## CuSn2 in Pnma, (001)-oriented surface, t_film = 5.9 Å
GGA-PBEsol results
electron work function: 4.32 eV

## AuAg in Pmma, (001)-oriented surface, t_film = 20.0 Å
HSE06 results
theoretical Eg: 0.00 eV

## Ti2Sn in P6_3/mmc, Nb_Ti center (14-fold site), substituted fraction x = 1/24
GGA-PBEsol results
energy of substitution: 0.17 eV

## Ir3Ni in I4/mmm, (100)-oriented surface, t_film = 3.7 Å
optPBE-vdW results
density of states N(E) averaged over approximately EF ± 0.2 eV: 1.953 states/eV per atom

## Ti3Ta2NbGeSi2 in Amm2
PET-MAD-S 1.6 (machine-learned potential) results
shear sound speed (polycrystalline): 3.234 km/s
θD^el: 426.1 K

## Sc2S2Se in Immm, Br_Se center, substituted fraction x = 1/7
HSE06 results
remark: doubtful: it includes the strain energy of another functional's geometry
energy of substitution: 0.60 eV

## Ra2LuSbO6 in Fm-3m
HSE06 results
theoretical width of the largest electronic gap close to EF: 5.112 eV
theoretical ε(lowest unoccupied) − ε(highest occupied): 5.112 eV

## Ni2P2O7 in C2/m, (110) surface, 5.0 Å film
r²SCAN results
remark: not the ground state
electron affinity: 5.20 eV

## Ag3AsS4 in Pmn21, (100) surface, 7.7 Å film
MS0 results
electron affinity: 4.01 eV

## V2CS in P63/mmc, Cr substituting for V, 1 in 16
GGA-PBEsol results
remark: doubtful
net magnetic moment of the simulation cell (spin only): 1.032 Bohr magnetons

## As2Se3 in C2/m, Ir_As center (3-fold site), substituted fraction x = 1/12
r²SCAN+rVV10 results
unit cell dimension a: 13.54 Å
unit cell dimension b: 3.720 Å
lattice parameter c: 9.528 Å
mean dopant–neighbour distance over the 3 closest atoms: 2.450 Å
change in average atomic volume: -1.177 %

## CaTaNbRu3 in I4/mmm
r²SCAN+SOC results
V/N: 17.2 Å^3/atom

## Cu3P in P63cm, Sn substituting for P, 1 in 6
GGA-PBEsol results
density of states N(E) averaged over approximately EF ± 0.4 eV: 0.188 states/eV per atom

## Ti5AlPb2 in I4/mcm, (101)-oriented surface, t_film = 9.3 Å
HSE06 results
density of states N(E) averaged over approximately EF ± 0.2 eV: 0.737 states/eV per atom

## Sb4Te3SeBr4 in P3m1
MACE-MPA-0+D3(BJ) (machine-learned potential) results
Voigt–Reuss–Hill shear modulus: 9.97 GPa
Hill-averaged Young's modulus: 25.80 GPa
c11: 46.05 GPa
c12: 19.50 GPa
c13: 12.25 GPa
c33: 22.93 GPa

## La2Pd4InSi3 in P-4m2, Au_Pd center (site 3 of 3), substituted fraction x = 1/16
r²SCAN results
density of states N(E) averaged over approximately EF ± 0.4 eV: 0.524 states/eV per atom

## ZrTiSi in P4/nmm, neutral N interstitial, 24-atom cell
r²SCAN results
density of states N(E) averaged over approximately EF ± 0.4 eV: 0.646 states/eV per atom

## Nb8Pt in I4/mmm, (110)-oriented surface, t_film = 13.7 Å
HSEsol results
remark: doubtful: it includes the strain energy of another functional's geometry
surface energy σ: 2.93 J m⁻²

## TeSO4 in Ima2, (100)-oriented surface, t_film = 9.9 Å
r²SCAN results
electron affinity: 4.35 eV

## BaMgSi in Pnma, (010)-oriented surface, t_film = 11.9 Å
HSE06 results
theoretical Eg: 0.40 eV

## NbNi4Ag in F-43m
r²SCAN results
density of states N(E) averaged over approximately EF ± 0.4 eV: 0.720 states/eV per atom

## irarsite (IrAsS) in P213
PET-OMat-S (machine-learned potential) results
formation energy per atom: -0.56 eV per atom

## D022 HfGa3 in I4/mmm, Sn_Ga center (site 2 of 2), substituted fraction x = 1/27
r²SCAN+SOC results
density of states N(E) averaged over approximately EF ± 0.4 eV: 0.241 states/eV per atom

## SnZrNb2S8 in P3m1, neutral S_Sn center, 48-atom supercell, referenced to the pure elements
MACE-MPA-0 (machine-learned potential) results
remark: doubtful: it includes the strain energy of another functional's geometry
defect formation enthalpy ΔHf: 2.88 eV